Calculated properties

LaLiF4 [P4/mmm] by hybrid DFT (HSE06) (remark: doubtful) → hole mass (harmonic mean over directions) 2.751 m_e
ordered In0.2Al0.8P0.2Sb0.8 [#82] by DFT-PBEsol → hole mass (harmonic mean over directions) 0.202 m_e